At the r²SCAN level, C3Ge (P-4m2) (remark: doubtful: the cell and its end members may not have kept one structure) shows a ΔE_mix vs. Fd-3m C and Fd-3m Ge of 825.9 meV per atom.
At the TPSS level, C7Ge (P-43m) (remark: doubtful: it includes the strain energy of another functional's geometry) shows a ΔE_mix vs. Fd-3m C and Fd-3m Ge of 730.3 meV per atom.